| formula | space group | method | result |
|---|---|---|---|
| Ta₃SeBr₆Cl | P3m1, No. 156 | r²SCAN+rVV10 shifted to the HSE06 gap | static refractive index n(0) 2.59; electronic dielectric constant 6.68; real part of the complex refractive index at 589 nm 2.47; birefringence in the long-wavelength limit 0.317; 589 nm birefringence 0.397; threshold energy for direct absorption of 1 per micrometer 1.53 eV |
| RbDy2CuS4 | Cmcm | r²SCAN shifted to the HSE06 gap | static refractive index n(0) 2.36; electronic dielectric constant 5.55; real part of the complex refractive index at 589 nm 2.51; birefringence in the long-wavelength limit 0.126; 589 nm birefringence 0.152; threshold energy for direct absorption of 1 per micrometer 2.53 eV |
| simonite TlHgAs₃S₆ | - | r²SCAN shifted to the HSE06 gap | static refractive index n(0) 2.56; electronic dielectric constant 6.53; real part of the complex refractive index at 589 nm 2.77; birefringence in the long-wavelength limit 0.246; 589 nm birefringence 0.288; threshold energy for direct absorption of 1 per micrometer 2.58 eV |
| Ra2InRuO6 | Fm-3m | r²SCAN shifted to the HSE06 gap | static refractive index n(0) 2.35; electronic dielectric constant 5.51; real part of the complex refractive index at 589 nm 2.51; threshold energy for direct absorption of 1 per micrometer 2.74 eV; computed absorption onset relative to the band gap 0.25 eV; threshold energy for direct absorption of 10 per micrometer 2.92 eV |